Calculated properties

| crystal | case | method | work function [eV] |
|---|---|---|---|
| PdAl2 | (110) film, about 15 Å thick | HSE06 | 4.46 |